Computed values

Compound; System; Functional; Remark; Result
clean GaN(000-1)-2×2 with Ga adatoms; "reaction C3H8(g) → CH(CH3)2* + H* (dissociative adsorption; CH(CH3)2 goes to the Ga adatom and H to the N rest atom) at an adatom and the nearest rest atom (bare Ga and bare N), 1.05 nm² cell"; HSE06-D3(BJ)//r2SCAN+rVV10; not checked against measurements; "adsorption energy before reaction, E(adsorbed) − E(separated) -0.54 eV; reaction energy ΔE, separated reactants → product -2.81 eV"
an isolated pair of neutral H and Pt atoms; lowest electronic state found, classical scattering by the repulsive part of the potential, by centre-of-mass energy; scalar-relativistic LDA; not checked against measurements; "cross section for momentum transfer at an energy of 100 eV 1.16 Å²; cross section for momentum transfer at an energy of 300 eV 0.592 Å²; cross section for momentum transfer at an energy of 1000 eV 0.233 Å²; cross section for momentum transfer at an energy of 3000 eV 0.0860 Å²"